First-principles data

According to GFN1-xTB (tight binding), GeSi3 (space group P3m1) (-0.5% uniaxial strain along [0001]) has a CBM effective mass of 0.30 m₀. According to DFT (PBEsol), 3C-GaP (at 1.5 GPa) has a CBM effective mass of 0.32 m₀. As measured, GaP (F-43m) has an electron mass of 0.25 m_e (n-type, cyclotron mass, B along [100], pulsed-field cyclotron resonance). According to r2SCAN meta-GGA, defect chalcopyrite HgAl2S4 has a CBM effective mass of 0.28 m₀. According to DFT (PBEsol), InAl2BN4 (space group P-42m, No. 111) (uniaxially strained by -1% along [001]) has a CBM effective mass of 0.27 m₀. At the DFT (PBEsol) level, ceria (CeO2) (+2.25% isotropic strain within the (001) plane) (remark: doubtful) shows a CBM effective mass of 3.37 m₀. According to DFT (PBE), rhombohedral KNbO3 (-1.5% isotropic strain within the (0001) plane) has a CBM effective mass of 0.66 m₀. At the DFT (PBEsol) level, GaBP2 (space group P3m1) (remark: doubtful: the gap is so narrow that the bands may be inverted) shows a CBM effective mass of 0.31 m₀. According to DFT (PBE), zinc-blende ZnSe (space group F-43m, No. 216) has a CBM effective mass of 0.09 m₀. When it is measured, the electron mass is 0.14 m_e (zincblende). According to DFT-LDA, fluorite CdF2 (at 5 GPa) has a CBM effective mass of 0.38 m₀. In the lab, CdF2 (Fm-3m) at ambient pressure shows an electron mass of 0.4 m_e. According to DFT (PBE), CaCS3 (space group R-3c, No. 167) has a CBM effective mass of 0.88 m₀. At the DFT (PBEsol) level, MgZn2Te3 (space group P3m1, No. 156) shows a CBM effective mass of 0.10 m₀. At the DFT (PBE) level, ScGaN2 (space group P3m1) (-2% biaxial strain in the (0001) plane) shows a CBM effective mass of 0.23 m₀. At the rSCAN level, ScAlN2 (space group R3m, No. 160) shows a CBM effective mass of 1.90 m₀. According to DFT (PBE), AlBN2 (space group P3m1, No. 156) (-2.25% strain along [1-100], no Poisson relaxation) has a CBM effective mass of 0.50 m₀. According to DFT-LDA, β-SiC (at 6 GPa) has a CBM effective mass of 0.29 m₀. In experiments on SiC (cubic, F-43m) at ambient pressure, the electron mass is 0.345 m_e (average mass at X valley). According to DFT (PBEsol), Hf4Ni4SnGe3 (space group P-43m, No. 215) has a CBM effective mass of 0.57 m₀.